First-principles data

Calculations on NbO6Ra2Y (Fm-3m) with r²SCAN shifted to the HSE06 gap yield a refractive index at long wavelengths of 2.07, an electronic permittivity of 4.28, a refractive index at 589 nm of 2.12, a Abbe number of 32, an onset of direct absorption at 1 per μm of 4.75 eV and a calculated onset above band gap of 0.27 eV.